According to PBEsol, B<sub>C</sub> in Ti<sub>5</sub>C<sub>2</sub>N<sub>3</sub> in R-3m (with 25% boron) has a lattice parameter a of 3.005 angstrom, a cell parameter along the c axis of 37.02 angstrom, a mean dopant–neighbour distance over the 6 closest atoms of 2.191 angstrom and a volumetric strain based on volume per atom of 1.166 %. According to LAK, Hf<sub>2</sub>Zr<sub>2</sub>TiWN<sub>6</sub> in C2 has a DOS near E<sub>F</sub> (about ±0.4 eV) of 0.362 states/eV per atom. In experiments on TiO2 (rutile, P42/mnm), the mean surface energy is 2.2 J/m² (anhydrous surface). At the PBE level, the (110) surface plane of rutile titanium dioxide (film thickness 16.1 Å) (remark: doubtful: it includes the strain energy of another functional's geometry) shows a surface energy σ of 0.51 J m-2. At the LDA level, V<sub>Bi</sub><sup>0</sup> (site 2 of 2) in PbBi<sub>2</sub>ZrO<sub>6</sub> in R3 (supercell of 30 atoms) shows a mean outward NN displacement Δr around the defect of 0.359 angstrom and a max. displacement of host atoms of 0.653 angstrom. According to r2SCAN, yttrium scandate (YScO<sub>3</sub>) in R32 has a lattice parameter a of 5.582 angstrom and a cell parameter along the c axis of 14.60 angstrom. According to PBEsol, IrCuAl<sub>2</sub> in P6<sub>3</sub>mc has a DOS near E<sub>F</sub> (about ±0.2 eV) of 0.405 states/eV per atom. According to PBE, the (11-20) surface plane of CdSnPBi in R3m (film thickness 8.9 Å) has a surface energy σ of 0.39 J m-2. At the PBE level, the (11-20) surface plane of ordered In<sub>0.5</sub>Al<sub>0.5</sub>N in P3m1 (film thickness 8.3 Å) shows an ionization energy of 5.27 eV.